Simulation summary

formula, system, theory, remark, result
"Cl-adsorbed Si(100) (θ = 6.8 Cl/nm², clean starting surface: p(2×2), buckled dimers)", "reaction Cl(g) → Cl(surface), 1.18 nm² slab cell", rev-vdW-DF2//r²SCAN+rVV10, r2SCAN+rVV10 missed its lab check on metals, "coverage-averaged reaction energy, 0 → this coverage -4.03 eV"
"initially bare Cu(110), after adsorbing 2.8 O per nm²", "reaction H2O(g) → O(surface) + H2(g), 0.72 nm² cell", rev-vdW-DF2//r²SCAN+rVV10, "r2SCAN+rVV10 missed its lab check; a rebuilt layer, which a real surface needn't reach", "coverage-averaged reaction energy, 0 → this coverage 0.60 eV"
"Br adsorbed on clean Al(110), coverage 4.4 nm⁻²", "reaction Br(g) → Br(surface), 0.90 nm² slab cell", r²SCAN+rVV10, this method missed its lab check, "coverage-averaged reaction energy, 0 → this coverage -3.35 eV"
"hydroxylated monoclinic HfO2(-111), with 2.3 terminal OH and 2.3 bridging OH per nm², after replacing 1.5 OH per nm² by F", "reaction OH(surface) + HF(g) → F(surface) + H2O(g), 1.31 nm² slab cell", rev-vdW-DF2//r²SCAN+rVV10, not checked against measurements, "coverage-averaged reaction energy, 0 → this coverage -0.53 eV; mean reaction energy between 0.8 nm⁻² and this coverage -0.52 eV"